Calculated properties

cubic diamond (carbon), point defect V<sub>C</sub>, net magnetization 0 μB (q = 0), 1 μB (q = -1), metastable geometry for q = -1 by DD-r2SCAN (remark: the spin is unsure; may be a broken-symmetry spin state; such values missed their lab check) -> relaxation energy in charge state 0, from the equilibrium geometry of charge state -1 0.13 eV, electron–phonon coupling strength (Huang–Rhys factor) in charge state 0, from the geometry of charge state -1 1.5, effective phonon energy at charge 0, 0/-1 configuration coordinate 84 meV, relaxation energy in charge state -1, from the equilibrium geometry of charge state 0 0.12 eV, electron–phonon coupling strength (Huang–Rhys factor) in charge state -1, from the geometry of charge state 0 1.4, effective phonon energy at charge -1, 0/-1 configuration coordinate 80 meV
beta-silicon nitride, point defect As<sub>Si</sub>, charge -3, atom: As with 2 N at 1.94 to 1.95 Å and 1 Si at 2.39 Å, part of the defect by DFT-r2SCAN -> net Bader charge on As in the ground state 0.36 e
amorphous InGaZnO4 (cooled at 270 K/ps), O atom (bonded to 1 In, 1 Ga and 2 Zn; 3.80 Å from the defect) at interstitial H (charge -1; as a hydroxyl; nearest metals Ga at 2.6 Å, Zn at 2.6 Å, Ga at 2.7 Å, Zn at 2.7 Å and In at 3.0 Å) by HSE06 on r2SCAN geometries (remark: such values missed their lab check; a learned potential made the glass; it may ionize in a larger cell; metals trap two of the electrons, and in HSE06 such forms are almost never as stable as charge +1; includes a lasting rearrangement of the glass) -> oxygen-17 quadrupolar coupling C_Q 3.89 MHz
HfO2 (Pca21), B migration by the interstitial mechanism, path: the lowest for long-range travel along one line, charge -1 by DFT-HSE06 (remark: a rival form or path lies close; not checked against measurements) -> lowest principal value of the migration dipole tensor, P<sub>saddle</sub> − ⟨P<sub>ground</sub>⟩ with the ground state averaged over its orientations (positive when it dilates the lattice) -2.8 eV, ΔP<sub>2</sub> (ΔP<sub>1</sub> ≤ ΔP<sub>2</sub> ≤ ΔP<sub>3</sub>), principal values of the saddle-point elastic dipole minus the orientation-averaged ground-state dipole, positive = expansive 4.2 eV, largest eigenvalue of ΔP<sub>ij</sub> = P<sub>ij</sub>(saddle) − ⟨P<sub>ij</sub>(ground state)⟩ averaged over orientations (positive for lattice expansion) 16.9 eV
aqueous Ga–N cleavage intermediate of Ga(OH)<sub>2</sub>(H<sub>2</sub>O)-NH<sub>2</sub> (cluster model for GaN) with HBr as the attacking reagent, 3 further explicit waters, etchant at 1 mol/L, its parts already together, a path on which the metal first binds the new group; at this point: with the bond whole and a new group other than water on the metal by ωB97M-V/SMD//B3LYP-D4 -> Wiberg bond index of the Ga–N bond to the leaving group 0.48, central Ga atomic charge (IAO) 1.17 e, net atomic charge of the leaving N from IAO population analysis -0.79 e, bond order (Wiberg) of the new Ga–Br linkage 0.89
the gas-phase dissociative ionization e⁻ + CrO2Cl → CrOCl⁺ + O + 2 e⁻ by B2GP-PLYP-D3(BJ)//ωB97X-D3(BJ) (remark: not checked against measurements; the double hybrid and the other functionals disagree; spin-contaminated; a ground state's spin is unsure) -> thermochemical threshold at 0 K 12.83 eV
gas-phase dissociative ionization e⁻ + TiCpH → TiCp⁺ + H + 2 e⁻ by r2SCAN-D4//ωB97X-D3(BJ) (remark: not checked against measurements) -> thermochemical threshold at 0 K 8.61 eV
amorphous In-Ga-Zn oxide (In:Ga:Zn = 2:3:1), O atom (bonded to 1 In and 2 Ga; 2.95 Å from the defect) at an O vacancy holding one H (charge -1; as H on metal; the missing O was bonded to 1 In, 2 Ga and 1 Zn; nearest metals Zn at 1.5 Å, Ga at 1.8 Å, Ga at 2.1 Å, Zn at 2.6 Å and In at 3.6 Å) by LAK on r2SCAN geometries (remark: such values missed their lab check; a learned potential made the glass; metals trap two of the electrons, and in HSE06 such forms are almost never as stable as charge +1) -> oxygen-17 quadrupolar coupling C_Q 2.86 MHz
the reaction Si2Cl6* → 2 SiCl3* on Si-terminated NiSi2(111) by r2SCAN+rVV10//rev-vdW-DF2 (remark: not checked against measurements) -> ΔE of reaction with adsorbates at infinite separation -1.57 eV
gas-phase dissociation Ir(acac)3 → Ir(acac)2 + acac, acac: acetylacetonato by ωB97M-V//ωB97X-D3(BJ) (remark: not checked against measurements) -> bond dissociation energy D_0 3.34 eV
orthorhombic Hf0.5Zr0.5O2 between TiN(111) electrodes with 5.6 more O per nm², N atom (bonded to 5 Ti at 2.00 to 2.15 Å; 2.1 Å from the defect's centre; 1.1 Å into the electrode from the electrode's outer plane that the polarization points towards) (the lower in binding energy of 2 such) at a Ti vacancy (in the electrode's outer plane that the polarization points towards) in a stack by DFT-r2SCAN (remark: one small model of the interface; the oxide has a head-to-head domain wall) -> N Bader charge (ground state) -1.74 e
bixbyite yttrium oxide, V<sub>O</sub>-V<sub>O</sub>, charge +1, spin 1/2, about C2 symmetry, nucleus: Y with 5 O at 2.22 to 2.32 Å, 4.19 Å from the atom with the most spin, mean of 2 alike by DD-PBE0 on HSE06 geometries -> integrated spin magnetization in the atom's Voronoi volume 0.112 electrons
dinickel silicide (Pnma), off-stoichiometric, +0.2 at.% Si by RPBE + transition-state theory with r2SCAN vibrations (remark: the same calculation in r2SCAN missed its lab check on diffusion in compounds; a lower path may exist) -> diffusion activation energy Q in the a direction at 300 °C for net transport of entire formula units (not tracer diffusion) 0.99 eV, base-10 logarithm of the formula-unit diffusion coefficient for net, non-tracer transport parallel to a, in cm²/s, at 100 °C -20.8, base-10 logarithm of the formula-unit diffusion coefficient for net, non-tracer transport parallel to a, in cm²/s, at 300 °C -15.5, base-10 logarithm of the formula-unit diffusion coefficient for net, non-tracer transport parallel to a, in cm²/s, at 400 °C -14.3
cubic gallium arsenide, point defect C<sub>As</sub>, charge state -1, free-carrier scattering neglected, defect concentration 1 × 10²⁰ cm⁻³ by PBEsol (partly with r2SCAN force constants) + T-matrix and Boltzmann transport (remark: the same calculation in r2SCAN missed its lab check on dopants that give free carriers) -> average defect scattering rate of 0.5 THz phonons from mass contrast alone 0.011 ns⁻¹, average defect scattering rate of 1 THz phonons from mass contrast alone 0.18 ns⁻¹, average defect scattering rate of 1.5 THz phonons from mass contrast alone 1.2 ns⁻¹, average defect scattering rate of 2 THz phonons from mass contrast alone 6.0 ns⁻¹, average defect scattering rate of 3 THz phonons from mass contrast alone 26 ns⁻¹, average defect scattering rate of 4 THz phonons from mass contrast alone 7.5 ns⁻¹
diamond cubic silicon (Fd-3m), point defect Pd<sub>Si</sub>, neutral charge state, defect density 1×10²⁰ cm⁻³ by r2SCAN + T-matrix and Boltzmann transport (remark: this method missed its lab check; rough, as its electronic state depends on the k-points; rough, as an atom is too loosely held to be harmonic) -> 200 K lattice thermal conductivity 34.8 W m-1 K-1, 400 K lattice thermal conductivity 27.7 W m-1 K-1, 600 K lattice thermal conductivity 22.6 W m-1 K-1
CH<sub>2</sub>F<sub>2</sub> on bare NiSi(010), Miller indices referred to the Pnma cell with b as the short axis, coverage 0.89 per nm², reacted: split into CH2F (on Si) and F (on Si), 1 C-F bond opened by vdW-DF2 (remark: not checked against measurements; the thin slab distorts; the surface is metastable, as it has a lower form; other products may be lower) -> E<sub>ads</sub> for reactive adsorption from the gas phase (negative if exothermic) -2.47 eV